Tl3Ho2TmSe6 (C2/m) by r2SCAN+rVV10 -> electrons per atom (filled shells, Tl 6s) 1.9, band centre from the valence band top (filled shells, Tl 6s) -5.04 eV, electrons per atom (filled shells, Tl 6p) 0.9, electrons per atom (filled shells, Ho 5d) 1.8, electrons per atom (filled shells, Tm 5d) 1.8, electrons per atom (filled shells, Se 4p) 4.6